Calculated properties

When InGaCuO4 in R3m, rhombohedral is calculated with r2SCAN+D4, the net spin moment is 0.14 μB/atom.

When face-centered cubic cobalt (uniaxial strain ε = +1.5% along [111]) is calculated with r2SCAN, the net spin moment is 1.89 μB/atom. In experiments on unstrained Co (fcc, Fm-3m), the saturation moment per atom is 1.7 μB (bulk phase value).

We ran PBE on Ti2Nb3CrN6 in Cm and found that its net spin moment is 0.15 μB/atom.

When HoOs2Sn2 in I4/mmm, tetragonal is calculated with PBEsol, the net spin moment is 0.72 μB/atom.

We ran LDA on FeNbS2Te2 in P-6m2 and found that its net spin moment is 0.14 μB/atom.

When InVSe4 in P2/m, monoclinic is calculated with PBE+D3(BJ), the net spin moment is 0.07 μB/atom.

We ran PBE on CsFeS2 in Immm (+1.5% uniaxial strain along [010], other dimensions held) (remark: doubtful: it relaxed to a cell whose proportions differ from the given one's by over 8%) and found that its net spin moment is 0.00 μB/atom.

We ran PBE on Ca8ZnCuO10 in R-3m, rhombohedral and found that its net spin moment is 0.05 μB/atom.